Computed values

compound & space group & case & theory & remark & result \\
\hline
Ge & P63/mmc & slip by 1/3[-12-10] on (10-10), between atomic planes 1.15 Å apart, between its closer planes & HSE06 on r2SCAN geometries & not checked against measurements; the cell has little or no gap & unstable stacking fault energy γ$_{usf}$ with in-plane relaxation also allowed 1841 mJ/m² \\
SiO on CsCl-type RuSi(110) terminated by both Ru and Si & - & - & detailed balance with unit sticking on optB88-vdW//rev-vdW-DF2 & the same calculation in rev-vdW-DF2 missed its lab check on binding energies; a pose that displaces a surface atom is lower & log10 k$_{des}$(200 °C) in s⁻¹ -3.6; log10 k$_{des}$(300 °C) in s⁻¹ -0.3; log10 k$_{des}$(400 °C) in s⁻¹ 2.0 \\
CsCl-type NiAl(110) / one sheet of graphene / CsCl-type NiAl(110) junction & - & listed from the bottom up, matched at 8:18:8 surface cells, strained by up to 1.4%, close-packed rows parallel, taking the sheet's zigzag rows & r2SCAN+rVV10 & an idealized interface; a lower structure may exist & interlayer spacing (between the graphene and the upper NiAl) 3.63 Å; shortest C-Al distance (between the graphene and the upper NiAl) 3.48 Å; shortest C-Ni distance (between the graphene and the upper NiAl) 3.66 Å \\
isolated system of one neutral molybdenum atom and one neutral indium atom & - & ΔE = E$_{pair}$ − ΣE_atom, lowest electronic state identified & scalar-relativistic PBE0 & not checked against measurements & interaction energy ΔE$_{int}$ at 2.4 Å -0.208 eV; interaction energy ΔE$_{int}$ at 2.6 Å -0.778 eV \\
am-Ga$_{2}$O$_{3}$ & - & O atom (bonded to 3 Ga at 1.84 to 1.97 Å), quenched, defect-free, sample ID 3 & HSE06 on r2SCAN geometries & such values missed their lab check; a learned potential made the glass & C_Q (e²qQ/h) of ¹⁷O 5.79 MHz \\
dissociative electron attachment to gas-phase GaClBr yielding Cl⁻ and GaBr & - & - & PBE0-D3(BJ)//ωB97X-D3(BJ) & not checked against measurements & minimum energy thermochemically required for the reaction at 0 K -1.35 eV \\
ordered Hf$_{0.5}$Zr$_{0.5}$O$_{2}$ & Pc, no. 7 & titanium on the hafnium site, polar orthorhombic phase, Hf and Zr in alternate (001) planes, charge +1, spin 1/2, about C1 symmetry, nucleus: Zr with 7 O at 2.03 to 2.29 Å, 2.29 Å from the atom with the most spin & r2SCAN on HSE06 geometries & hardly checked against measurements for such a metal; a lower, rearranged state exists; the isotropic part is numerically unsure by about 3 MHz; the isotropic part lacks core polarization; in a test radical the isotropic part was over 25% off the all-electron value & a$_{iso}$(⁹¹Zr) 4.21 MHz \\
the reaction CH3OH* → CH3O* + H* on Si-terminated TaSi2(10-12) & - & - & RPBE//rev-vdW-DF2 & not checked against measurements & surface reaction energy ΔE, each adsorbate in its own cell -0.90 eV \\
transition state for the gas-phase silylation reaction IrCl3 + SiH4 → Ir(SiH3)Cl2 + HCl & - & step 1 of 2 along the triplet reaction coordinate & ωB97X-D3(BJ) & - & magnitude of the imaginary wavenumber 175 cm^-1; length of the extra iridium-hydrogen bond connecting the two reaction partners 1.63 Å; Mayer bond index of the additional Ir–H bond joining the two reactants 0.59; Hirshfeld group charge Q of the atoms originating from the first reactant -0.13 e; spin density summed over the first reactant's atoms 1.98 \\
Hf$_{0.5}$Zr$_{0.5}$O$_{2}$ (polar orthorhombic, Pca2_1) co-doped with La on 3.12% and Sc on 3.12% of cation sites, with charge-compensating vacancies on 1.56% of the O sublattice & - & σ = 0, Hf$_{15}$Zr$_{15}$LaScO$_{63}$ SQS (one configuration), homogeneous P reversal through P4_2/nmc & LDA & the same calculation in r2SCAN+rVV10 missed its lab check; the tetragonal structure is distorted; real films switch at far lower fields & intrinsic coercive field from the maximum slope of the switching path, forward 16.9 MV/cm; backward intrinsic coercive field (maximum-slope estimate from the switching path) 10.2 MV/cm \\
gaseous RuCpEt(CO)⁺ & - & doublet, cation of: carbonyl(cyclopentadienyl)(ethyl)ruthenium & ωB97X-D3(BJ) & - & center-to-ligand d$_{min}$(Ru–C) 1.925 Å; largest Ru–C separation between centre and ligand 2.268 Å; C–Ru–C angle 85 degrees; narrowest C-Ru-Cp angle 120 degrees; ∠(C–Ru–Cp)_max 127 degrees \\
α-cristobalite SiO$_{2}$(101) slab with single (Q3) silanols at a coverage of 4.9 nm⁻² & - & C atom (in C9H17HfN2O3; bonded to H, O and 2 C; one of 2 alike) of the adsorbed product of the step O-Hf(C5H5)(NMe2)2* + O3 → O-Hf(NMe2)2(C5H5O3)* (earlier: HfCp(NMe2)3 binds at O-H and loses NMe2 as HNMe2), adsorbed at a surface density of 0.61 × 10¹⁴ per cm² & PBEsol ΔSCF on r2SCAN+rVV10 geometries & its lab check passed, but had no case like this; the product may have lower forms & carbon 1s ionisation energy referred to the adsorbate-free surface's vacuum level after calibration against a single measured line 291.60 eV \\
EtNH2 adsorbed on bare Ru(0001) & - & molecular adsorption, coverage 0.99 nm⁻² & r2SCAN+rVV10 & - & surface deformation energy 0.05 eV; E(adsorbate in adsorbed geometry) − E(relaxed free adsorbate) 0.02 eV; interaction energy (E$_{int}$) of the distorted fragments, adsorbate and surface -1.65 eV; non-local dispersion part of the adsorption energy -0.34 eV \\
suspended 4-cation-layer-thick TiO$_{2}$ membrane cut parallel to the (101) plane of anatase (I41/amd) & - & 2 adsorbed H$_{2}$O per face in a 2×1 cell (39 Å²) & one-shot HSE06 on r2SCAN+rVV10 orbitals and geometries & not checked against measurements; sensitive to the arrangement of H; one-shot gaps come out too wide in this compound; the k-mesh can miss a band edge & electron affinity χ (two-surface average) 3.09 eV; computed band gap (counting any surface states) 4.2 eV \\
CH2NH2 adsorbed on Si-terminated hexagonal MoSi2(10-11) & - & - & rev-vdW-DF2 & this method missed its lab check; the surface itself rearranges & E$_{f}$ [CH$_{4}$(g)/NH$_{3}$(g)/H$_{2}$(g) reference] 0.27 eV \\
gas-phase bond fission of PtBr$_{2}$(CO) yielding PtBr(CO) + Br & - & - & B2GP-PLYP-D3(BJ)//ωB97X-D3(BJ) & not checked against measurements; includes a large, rough spin-orbit shift & ΔE$_{diss}$(0 K) 2.24 eV \\